Relaxed structures from a DFT study of an O vacancy holding one H in amorphous In-Ga oxide (In:Ga = 2:1)

They can include metastable forms and reference structures, such as a clean host or a free molecule. Learned potentials proposed many of the starting structures, and made any amorphous part.

A periodic cell (Ga24HIn48O107, charge -1), relaxed in r2SCAN:
180
Lattice="13.1454 0 0 0 13.1454 0 0 0 13.1454" pbc="T T T"
Ga 4.77 2.699 0.001
In 7.525 0.765 0.138
Ga 10.809 2.535 0.204
O 11.844 5.93 0.327
O 4.764 6.565 0.365
O 9.655 8.129 0.501
O 3.339 11.708 0.639
O 2.291 8.63 0.708
O 11.262 10.662 0.652
O 5.893 12.646 0.671
O 8.982 12.601 0.731
In 12.214 12.619 0.722
O 7.131 5.3 0.821
O 6.404 2.412 0.894
O 1.485 5.678 0.92
O 3.86 1.29 1.005
O 9.089 2.116 0.986
O 7.238 9.685 0.97
In 9.186 10.564 1.01
O 0.756 0.849 1.115
In 7.757 7.394 1.086
O 3.836 4.008 1.299
In 13.014 4.467 1.457
In 5.387 10.827 1.451
O 0.84 10.802 1.747
Ga 12.447 9.762 1.845
In 10.813 6.83 1.874
O 11.497 2.994 1.982
In 8 3.709 1.962
O 12.732 7.932 2.042
In 5.327 5.535 2.156
O 4.514 9.09 2.205
In 2.517 12.986 2.169
In 9.269 0.577 2.566
O 9.291 5.409 2.567
In 2.456 9.496 2.606
O 11.449 13.131 2.624
In 5.397 1.628 2.65
O 6.706 7.095 2.821
In 12.931 1.617 2.939
Ga 2.853 4.01 2.887
O 1.101 3.448 2.987
O 9.228 11.3 3.02
O 6.186 3.807 3.148
O 12.134 5.549 3.211
O 9.866 8.027 3.304
O 7.184 0.739 3.358
O 11.79 10.17 3.537
O 4.191 0.226 3.628
O 9.014 2.728 3.623
O 3.717 5.537 3.57
O 2.928 11.233 3.579
Ga 0.2 6.952 3.73
O 5.974 10.927 3.659
In 10.582 4.065 3.821
O 1.293 0.396 3.853
O 3.813 2.781 3.924
O 1.768 8.042 3.864
In 5.722 8.684 3.874
Ga 10.884 11.774 4.057
In 8.479 6.785 4.338
Ga 4.469 11.689 4.531
O 12.039 2.597 4.639
In 7.971 10.857 4.586
O 9.68 0.18 4.667
Ga 10.774 8.925 4.664
O 1.275 5.737 4.782
O 7.569 8.745 4.846
In 5.25 3.975 5.041
Ga 2.89 6.726 5.034
Ga 0.845 12.049 5.031
In 8.018 1.571 5.112
O 12.343 7.838 5.101
O 4.602 7.564 5.176
In 3.146 1.266 5.292
In 0.42 3.934 5.31
O 6.944 5.722 5.34
O 9.742 5.277 5.415
O 10.066 10.539 5.421
O 12.157 12.434 5.385
In 0.907 9.398 5.624
H 4.316 10.142 5.559
In 11.152 1.078 5.981
O 6.856 3.069 6.07
O 9.779 7.925 6.073
O 4.395 12.612 6.174
O 1.837 2.807 6.318
O 4.106 5.33 6.319
O 1.766 13.06 6.41
Ga 5.688 6.507 6.452
In 11.284 6.518 6.498
O 2.285 7.936 6.459
O 7.337 10.794 6.533
O 4.467 2.363 6.59
O 9.573 2.44 6.65
O 12.267 4.729 6.738
In 8.236 4.459 6.8
O 7.323 0.617 6.924
In 8.209 8.945 7.131
In 3.947 9.106 7.101
O 12.499 9.83 7.155
O 5.994 8.164 7.284
In 10.881 11.122 7.305
O 12.355 1.863 7.486
Ga 3.116 12.055 7.496
In 3.236 3.92 7.633
O 2.112 10.46 7.567
O 10.232 13.055 7.64
Ga 6.027 2.055 7.684
In 6.297 12.078 7.715
In 1.081 1.34 7.93
O 6.534 5.42 7.87
Ga 8.901 1.225 8.011
In 11.282 3.51 8.193
O 4.563 11.018 8.254
O 9.54 4.735 8.447
Ga 0.595 9.999 8.52
O 9.455 10.137 8.458
O 11.254 6.912 8.567
O 7.605 2.497 8.683
O 8.24 7.576 8.811
O 2.581 0.065 8.883
O 5.419 0.669 8.938
O 4.845 3.289 8.977
O 2.155 5.329 8.956
O 2.138 2.726 9.08
Ga 9.564 6.412 9.227
O 3.927 8.451 9.156
In 6.168 7.692 9.309
O 0.695 8.356 9.332
O 10.103 1.963 9.438
Ga 5.961 4.646 9.441
O 7.604 12.19 9.483
O 12.959 11.249 9.579
In 2.412 7.209 9.735
O 12.481 3.988 9.85
Ga 12.28 7.57 9.947
Ga 1.162 4.13 9.977
O 6.36 9.616 10.017
Ga 8.955 11.008 9.994
In 3.739 1.65 10.061
O 0.134 1.043 10.293
O 5.223 6.171 10.278
In 4.357 10.348 10.282
Ga 6.401 0.152 10.482
In 11.262 0.594 10.472
In 1.366 12.424 10.479
In 8.577 2.945 10.578
O 7.317 4.534 10.675
O 10.464 11.866 10.697
O 11.072 8.711 10.787
O 2.417 10.655 10.915
O 9.927 6.345 11.032
O 13.115 6.371 11.081
O 7.782 1.107 11.29
O 5.199 12.062 11.258
In 11.933 10.485 11.423
O 1.882 3.641 11.613
In 11.569 4.936 11.584
O 8.82 9.92 11.592
O 2.572 0.63 11.674
O 5.073 1.433 11.706
Ga 9.552 8.056 11.735
O 2.669 7.026 11.804
O 10.025 3.553 11.979
O 4.72 4.125 11.988
In 6.802 9.5 12.007
In 6.244 5.632 12.102
O 7.482 7.484 12.097
O 0.188 11.924 12.243
In 0.842 1.845 12.264
O 4.745 9.465 12.406
O 0.052 9.186 12.527
O 11.411 0.934 12.586
In 2.995 5.082 12.715
Ga 4.274 13.057 12.696
O 12.599 3.349 12.811
In 1.712 10.483 12.886
In 0.541 7.262 13.034
Ga 3.804 8.029 13.025

A periodic cell (Ga24HIn48O107, charge -1), relaxed in HSE06:
180
Lattice="13.1454 0 0 0 13.1454 0 0 0 13.1454" pbc="T T T"
Ga 4.753 2.7 0.011
In 7.494 0.773 0.162
Ga 10.793 2.543 0.215
O 11.839 5.92 0.325
O 4.743 6.555 0.365
O 9.654 8.083 0.494
O 3.319 11.72 0.642
O 2.3 8.644 0.698
O 11.232 10.678 0.667
O 5.878 12.627 0.663
In 12.205 12.631 0.724
O 7.103 5.279 0.831
O 8.935 12.626 0.787
O 6.378 2.405 0.916
O 1.463 5.684 0.885
O 3.854 1.283 1.022
O 9.064 2.147 1.001
O 7.265 9.697 0.954
O 0.743 0.859 1.105
In 7.776 7.347 1.085
In 9.171 10.605 1.059
O 3.821 4.002 1.298
In 13.011 4.47 1.449
In 5.389 10.803 1.418
Ga 12.436 9.765 1.833
O 0.835 10.786 1.754
In 10.814 6.825 1.871
O 11.495 3.003 1.986
In 7.98 3.718 1.989
O 12.71 7.935 2.046
In 5.307 5.546 2.159
O 4.514 9.107 2.219
In 2.522 12.991 2.168
O 11.44 0.004 2.614
In 9.267 0.621 2.577
O 9.28 5.422 2.557
In 2.456 9.508 2.596
In 5.385 1.637 2.662
O 6.7 7.103 2.801
In 12.932 1.628 2.932
Ga 2.852 4.005 2.888
O 1.1 3.455 2.967
O 9.21 11.309 3.054
O 6.167 3.83 3.16
O 12.129 5.554 3.198
O 9.87 8.021 3.304
O 7.182 0.791 3.371
O 3.68 5.554 3.535
O 11.769 10.183 3.521
O 4.188 0.239 3.641
O 9.011 2.76 3.638
O 2.939 11.236 3.57
Ga 0.183 6.965 3.726
O 5.977 10.919 3.666
O 1.286 0.394 3.822
In 10.59 4.075 3.808
O 1.759 8.046 3.832
O 3.818 2.789 3.936
In 5.717 8.677 3.872
Ga 10.878 11.791 4.052
In 8.487 6.793 4.329
Ga 4.474 11.693 4.516
O 12.059 2.616 4.637
In 7.961 10.825 4.595
O 9.697 0.22 4.655
Ga 10.776 8.935 4.652
O 1.259 5.752 4.778
O 7.559 8.735 4.842
Ga 2.874 6.762 4.971
Ga 0.846 12.065 5.013
In 8.034 1.576 5.124
In 5.27 3.945 5.059
O 4.611 7.523 5.142
O 12.339 7.852 5.102
In 3.174 1.267 5.297
In 0.426 3.952 5.324
O 6.979 5.73 5.345
O 9.76 5.289 5.396
O 10.07 10.547 5.417
O 12.163 12.46 5.359
In 0.912 9.426 5.62
H 4.321 10.104 5.566
In 11.171 1.09 5.979
O 6.882 3.068 6.086
O 9.781 7.931 6.064
O 4.404 12.582 6.171
O 1.857 2.829 6.316
O 4.151 5.285 6.315
Ga 5.69 6.489 6.435
O 2.294 7.966 6.412
O 1.791 13.082 6.382
In 11.284 6.522 6.485
O 7.346 10.775 6.543
O 4.49 2.344 6.591
O 9.593 2.44 6.655
O 12.264 4.737 6.737
In 8.253 4.482 6.774
O 7.331 0.608 6.928
In 8.221 8.935 7.128
In 3.939 9.107 7.111
O 12.511 9.875 7.158
O 5.964 8.14 7.278
In 10.868 11.122 7.29
O 12.375 1.866 7.492
Ga 3.125 12.052 7.497
In 3.265 3.915 7.64
O 2.117 10.468 7.571
O 10.239 13.053 7.607
Ga 6.048 2.039 7.694
In 6.308 12.064 7.715
In 1.112 1.359 7.886
O 6.559 5.404 7.862
Ga 8.925 1.228 8.004
In 11.294 3.512 8.195
O 4.57 11.024 8.271
O 9.56 4.751 8.408
O 9.46 10.138 8.445
O 11.251 6.936 8.544
Ga 0.603 10.003 8.523
O 7.622 2.455 8.706
O 8.23 7.57 8.786
O 2.554 0.065 8.872
O 5.425 0.66 8.944
O 4.863 3.281 8.972
O 2.172 5.322 8.96
O 2.155 2.716 9.077
Ga 9.569 6.42 9.203
O 3.904 8.45 9.155
In 6.158 7.684 9.288
O 0.698 8.348 9.316
Ga 5.994 4.632 9.43
O 10.114 1.945 9.452
O 7.59 12.148 9.497
O 12.993 11.232 9.616
In 2.405 7.203 9.735
O 12.491 4.01 9.84
Ga 12.279 7.569 9.93
Ga 1.174 4.119 9.97
O 6.322 9.575 10.048
Ga 8.967 10.989 9.991
In 3.75 1.631 10.057
O 5.265 6.156 10.265
In 4.355 10.349 10.296
O 0.114 1.04 10.37
Ga 6.402 0.124 10.483
In 11.252 0.599 10.529
In 1.364 12.437 10.497
In 8.574 2.903 10.597
O 7.309 4.48 10.698
O 10.473 11.857 10.69
O 11.101 8.716 10.792
O 2.429 10.678 10.945
O 9.941 6.356 11.003
O 13.095 6.386 11.086
O 5.169 12.077 11.249
O 7.76 1.083 11.317
In 11.947 10.487 11.423
O 1.869 3.656 11.617
In 11.575 4.93 11.585
O 8.814 9.869 11.551
O 2.572 0.641 11.666
O 5.052 1.441 11.719
Ga 9.59 8.053 11.739
O 2.677 7.029 11.792
O 10.035 3.545 11.965
O 4.703 4.129 12.004
In 6.819 9.437 12.013
In 6.235 5.606 12.104
O 7.465 7.439 12.127
In 0.861 1.861 12.275
O 0.175 11.919 12.263
O 4.771 9.468 12.446
O 11.332 0.918 12.624
O 0.033 9.194 12.573
In 2.989 5.09 12.718
Ga 4.265 13.059 12.698
O 12.59 3.334 12.818
In 1.701 10.489 12.898
In 0.525 7.266 13.027
Ga 3.804 8.029 13.02
